DFT results

hydroxylated m-HfO$_2$($\bar{1}$11) with 2.3 terminal and 2.3 bridging OH groups per nm², band of the O-H stretch of hydrogen-bonded OH bonded to two Hf (one mode per cell) at the reacting site after the step O-H* + O-HfCl3* → (O)2HfCl2* + HCl (earlier: HfCl4 binds at O-H and loses Cl as HCl), 1.3 nm² surface cell by rev-vdW-DF2 (remark: such values missed their lab check in r2SCAN+rVV10; the product may have lower forms) => harmonic wavenumber 2962 cm-1